First-principles data

1. 24R-SiC, Ga substitutional on Si (site 3 of 8), doped with 12.5% gallium: HSE06 computed gap between filled and empty levels 0.000 eV